## CePu4Co3 in No. 127
DFT (r2SCAN) results
ε2^inter(3 eV): 20
ε2^inter(5 eV): 8.4

## Pd2Pt3Al2 in No. 12
DFT (r2SCAN) results
ε2^inter(3 eV): 11
ε2^inter(5 eV): 5.8